| Formula | Symmetry | Case | Functional | Result |
|---|---|---|---|---|
| SnAu$_{6}$Pd | Amm2 | - | r2SCAN | ρ × λ (worst axis) 15.4 ×10⁻¹⁶ Ω m² |
| La$_{4}$GeTeSe$_{2}$ | P2/m | - | r²SCAN+rVV10 | mean atomic volume 30.3 Å^3/atom |
| Ir$_{2}$Sm$_{5}$ | C2/c | 193Ir Mössbauer parameters | r2SCAN | Ir isomer shift relative to Ir metal 2.66 mm/s |
| InCuPdZr | F$\bar{4}$3m | - | r2SCAN | reflectivity at 450 nm 39 %; reflectivity at 550 nm 39 %; reflectivity at 633 nm 48 %; reflectivity at 650 nm 50 % |